Simulation summary

PET-MAD-S 1.6 (machine-learned potential) run on Mg2LaAg (F-43m), neutral Mg-on-La antisite, 64-atom cell, from the pure elements finished: defect formation energy = 0.93 eV
MS2 run on In-Al-Bi compound InAlBi2 (I-42d, #122), Zn_In, on 1 of 8 sublattice sites (remark: doubtful: it includes the strain energy of another functional's geometry) finished: substitution energy = 0.44 eV
DFT (PBEsol) run on Mg-Rh-Cu-In compound Mg3RhCu2In3, (10-10)-oriented film, ~13 Å thick, indexed on the ordered crystal's axes, outermost In replaced by Ga (remark: doubtful) finished: density of states within about 0.2 eV of the Fermi level = 0.366 states/eV per atom
DFT (PBEsol) run on MoSi2-type Ti2Pd (I4/mmm, #139) finished: density of states within about 0.4 eV of the Fermi level = 0.757 states/eV per atom
HSE06 hybrid DFT run on MgCd5S2Te4 (P1), In substituting for Cd (site 4 of 5), 1 in 10 finished: calculated widest gap near the Fermi level = 0.791 eV, calculated gap between filled and empty levels = 0.000 eV
MS1 run on Zn4HgSeTe4 (P1) (remark: doubtful: it includes the strain energy of another functional's geometry) finished: energy of mixing from Zn5SeTe4 and Hg5SeTe4 in the I-4 structure = 5.189 meV/atom
HSE06 hybrid DFT run on Sn3Si5C3Ge5 (Pm) finished: density of states within about 0.4 eV of the Fermi level = 0.051 states/eV per atom
PET-MAD-S 1.6 (machine-learned potential) run on Zr2InN (R-3m), (11-20) surface, 8.1 Å film finished: surface energy = 1.86 J/m²
r2SCAN meta-GGA run on magnesium zinc selenide (MgZn3Se4) (P-43m, #215), V_Zn^0, supercell of 32 atoms finished: mean outward shift of the defect site's first shell of neighbours = -0.066 Å, largest shift of a host atom = 0.119 Å
PBEsol+DMFT run on LiMgPdSn-type TiFeCoSn finished: largest lasting moment of a d shell in the paramagnet = 0.850 μB, largest instantaneous moment of a d shell = 1.845 μB, mass enhancement of the quasiparticles = 2.272
DFT (PBEsol) run on Tl2MnSiSe4 (I-42m), (100) surface, 7.9 Å film (remark: not the ground state) finished: ionization potential = 5.19 eV
DFT (PBEsol) run on tungsten diphosphide (C2/m, #12), Sb_W, on 1 of 12 sublattice sites finished: substitution energy = 4.65 eV
DFT-LDA run on silver arsenide (AgAs2) (P21/c, #14), (001) surface, 11.5 Å thin film (remark: doubtful: it includes the strain energy of another functional's geometry) finished: surface energy = 1.01 J/m²
DFT-LDA run on Zr-Co-Ga compound Zr2CoGa3, (10-10)-oriented film, ~9 Å thick, indexed on the ordered crystal's axes, outermost Ga replaced by Si finished: calculated band gap = 0.00 eV
LAK run on wolframite-type indium orthovanadate, W_V, on 1 of 4 sublattice sites (remark: doubtful: it includes the strain energy of another functional's geometry) finished: substitution energy = 0.28 eV
HISS run on B20 PtAl (P213, #198), Ru_Pt, on 1 of 16 sublattice sites finished: density of states within about 0.4 eV of the Fermi level = 0.261 states/eV per atom
HSE06+D3 run on Hg1 I1 N1 O3 (Pnma, #62), 2D sheet, 1L finished: electron affinity = 3.70 eV
DFT-LDA run on Zr3Fe (P4/mmm), (110) surface, 4.5 Å film (remark: doubtful: it includes the strain energy of another functional's geometry) finished: surface energy = 1.70 J/m²
DFT-LDA run on Sn3Ge2 (C2), In substituting for Sn (site 1 of 6), 1 in 18 finished: density of states within about 0.4 eV of the Fermi level = 0.168 states/eV per atom
r2SCAN meta-GGA run on Zr-Cu-Ga compound ZrCuGa (P-6m2, #187), Cu_i^0, supercell size: 36 atoms, reference: pure elements finished: defect formation energy = 0.80 eV
DFT (PBEsol) run on (111) triplatinum tetroxide surface (Pm-3n, #223), 4.8 Å thin film finished: work function = 5.43 eV
HSE06 hybrid DFT run on bismuth vanadium tetraoxide (C2, #5) finished: calculated widest gap near the Fermi level = 4.270 eV, calculated gap between filled and empty levels = 4.270 eV
r2SCAN meta-GGA run on Sc-Hf-Mn-Bi compound Sc3Hf3MnBi2 (P-62m, #189) finished: density of states within about 0.4 eV of the Fermi level = 0.705 states/eV per atom, spin polarisation near the Fermi level = 27.94 %, largest spin moment on one atom = 2.355 μB
r2SCAN+rVV10 run on Cs1 Se1 Te1 Ti1 (Cc, #9) finished: volume = 37.7 Å³ per atom
mBEEF run on yttrium vanadate (I41/amd, #141) finished: calculated widest gap near the Fermi level = 3.446 eV, calculated gap between filled and empty levels = 3.446 eV [expt.: band gap = 3.5 eV]
r2SCAN meta-GGA run on hafnium vanadium carbide (Hf4VC5) (I4/mmm, #139) finished: density of states within about 0.4 eV of the Fermi level = 0.285 states/eV per atom
DFT (PBEsol) run on rubidium aluminum fluoride (Rb3AlF6) (I4/m, #87), Cu_i^0, supercell of 30 atoms finished: largest shift of a host atom = 1.500 Å
SevenNet-0 (machine-learned potential) run on strontium hafnium ruthenium oxide (Sr3HfRu2O9) (P-3m1, #164) finished: volume = 13.1 Å³ per atom
r2SCAN+D3(BJ)-ATM run on (11-20) Cd1 Se2 Te2 Zn3 surface (P3m1, #156), 8.4 Å thin film finished: surface energy = 0.29 J/m²
DFT (PBEsol) run on zirconium molybdenum boride (Zr2MoB6) (P6/mmm, #191) finished: energy of formation = -0.82 eV per atom
OFR2 run on (11-20) Na2 O6 Te1 Zr1 surface (R-3, #148), 8.3 Å thin film finished: ionization potential = 6.27 eV
DFT (PBEsol) run on platinum palladium boride (Pt2PdB) (Cmcm, #63), (110) surface, 9.7 Å thin film finished: density of states within about 0.2 eV of the Fermi level = 0.596 states/eV per atom